| Compound | Case | Theory | Remark | ¹⁷O NMR quadrupolar coupling parameter C_Q [MHz] |
|---|---|---|---|---|
| InGaZnO4 with an amorphous structure | O atom (bonded to 1 In, 2 Ga and 1 Zn; 3.21 Å from the defect) at interstitial H (charge -1; as H on metal; nearest metals Ga at 1.7 Å, Zn at 1.7 Å, Zn at 2.8 Å, Ga at 3.1 Å and Zn at 3.2 Å) | LAK on r2SCAN geometries | such values missed their lab check; a learned potential made the glass; usually not the lowest form at this charge | -2.29 |